First-principles data

SmPt₃Ge in P4mm, No. 99 by r²SCAN => volume 18.9 Å3/atom
TlBi₃In₇SbS₁₈ in Pm, No. 6 by HSE06+D3 => formation enthalpy -0.57 eV per atom
Ni7O8 in Fm-3m by r2SCAN+U => formation enthalpy -1.17 eV per atom
La11Cr4ThN20 in P4 by r²SCAN => volume 14.8 Å3/atom
wurtz-stannite Li₂CdSiS₄ by r²SCAN => mass density 2.84 g/cc, energy relative to competing phases -31 meV/atom, E_coh 3.72 eV per atom; vs experimental value: density 2.88 g/cm³ (orthorhombic, X-ray density)
NiFeTi₂O₆ in P-1, No. 2 by r2SCAN+U => formation enthalpy -2.54 eV per atom
Ti₈Ta₃C₁₁ in I4/mmm, No. 139 by r²SCAN => mass density 7.64 g/cc, energy relative to competing phases 24 meV/atom, E_coh 7.53 eV per atom, Fermi-level density of states 0.18 per eV per atom
Ba10Ge2O11 in R-3m by r2SCAN+rVV10 => formation enthalpy -2.60 eV per atom
Ra₄TiO₆ in R-3c, No. 167 by HSE => theoretical direct gap E_g^dir 3.50 eV
Sn16HTe16 in I4mm, no spin by r²SCAN => mass density 6.22 g/cc, E_coh 2.97 eV per atom, Fermi-level density of states 0.045 per eV per atom
Sc4AlN3 in Cmcm by r²SCAN => mass density 3.83 g/cc, energy relative to competing phases 37 meV/atom, E_coh 5.99 eV per atom, Fermi-level density of states 0.24 per eV per atom
manganese ditelluride in Pnnm, No. 58 by r²SCAN => formation enthalpy -0.38 eV per atom; vs experimental value: MnTe2 (Pa-3): formation enthalpy -125.6 kJ/mol
AuIn₂AlAs₂Te₂ in P-4m2, No. 115 by r2SCAN+rVV10 => total magnetic moment per atom 0.00 μB per atom
Ca₄Pb₄Mg₄W₃TeO₂₄ in P1, No. 1 by r2SCAN+rVV10 => volume 12.1 Å3/atom
Co₂Pt₃ in R-3m, No. 166 by r²SCAN => total magnetic moment per atom 0.00 μB per atom
Pt₈AlGe₆As(011) in Pm, No. 6, slab: large by RPBE => ΔE_O (RPBE) 0.43 eV, CO adsorption energy using the revised PBE functional of Hammer, Hansen and Nørskov -0.60 eV, ΔE(*O) − ΔE(*CO) (GGA-RPBE) 1.03 eV
Li₂PaCl₆ in P-31c, No. 163 by r2SCAN+rVV10 => theoretical E_gap 1.29 eV
FrLi₂Al₆Sb₃Te₆ in P-4m2, No. 115 by r²SCAN => volume 31.6 Å3/atom
W2NiRu in P4/mmm by r²SCAN => volume 13.9 Å3/atom
Tc₉Al₈Ge₁₀ in Pmm2, No. 25, interstitial hydrogen atom by r²SCAN => interstitial hydrogen binding energy -1.06 eV, relaxation volume Ω_rel of an interstitial hydrogen atom 3.5 Å³, total magnetic moment of the cell with one extra H atom relative to the pristine cell 0.00 μB
Sc3Ru4Al12 in P63/mmc by r²SCAN => G 79 GPa, Young modulus 199 GPa
Si₃₁C₃₃ in P-43m, No. 215 by r²SCAN => formation enthalpy -0.24 eV per atom
TaNbAu in P4/nmm, No. 129 by GGA-PBEsol => G 57 GPa, Young modulus 158 GPa
Sr5Cu12MnSi6Se24 in C2 by r2SCANh => theoretical direct gap E_g^dir 1.80 eV, mass density 4.90 g/cc, energy relative to competing phases 48 meV/atom
BaThS₃ in Cmcm, No. 63 by r²SCAN => mass density 5.33 g/cc, energy relative to competing phases 39 meV/atom, E_coh 5.74 eV per atom
perovskite zinc metagermanate in Pnma, No. 62 by r2SCANh => total magnetic moment per atom 0.00 μB per atom
MgV₂Si₄O₁₀F₂ in C2/m, No. 12 by r²SCAN => formation enthalpy -2.98 eV per atom
Pd₅Cd in C2/m, No. 12 by LDA => G 56 GPa, Young modulus 155 GPa
Ga₄Al₁₂SiAs₁₅ in I-43m, No. 217 by r²SCAN => G 38 GPa, Young modulus 97 GPa
CuRe8Te8Se8Cl31 in P1 by HSE06+D3 => theoretical electronic band gap E_g with SOC included 2.36 eV, mass density 4.91 g/cc, energy relative to competing phases 22 meV/atom
WMo₃N₆ in P6₃/mcm, No. 193, face: (0 0 1), rich: N by r²SCAN => γ_(001) (most stable termination, N-rich limit) 2.25 J/m^2
SrCa₂GeI₂ in C2/m, No. 12 by G₀W₀@r2SCAN (with r2SCAN's spin-orbit coupling added) => smallest direct bandgap in single-shot GW (G₀W₀) with spin–orbit effects 1.62 eV, theoretical difference between the direct and fundamental band gaps (G0W0+SOC) 0.13 eV